First-principles data

compound; space group; theory; volume per atom [A^3/atom]
Sr3Ru8O18; #12; r²SCAN; 13.7
B3ON2F; #4; r²SCAN+rVV10; 10.2
Sc2Hf2C3N; R-3m; r²SCAN; 12.3
Ni12Cu5Zn5InTe2; #123; r²SCAN; 13.4